Calculated properties

## Ti₅WZn₄ (P4/mmm, no. 123)
r2SCAN results
shear modulus: 60.2 GPa
Young's modulus: 156 GPa
Poisson ratio: 0.30
density: 7.29 g/cm³
hydrostatic bulk modulus: 127 GPa
universal anisotropy index: 1.6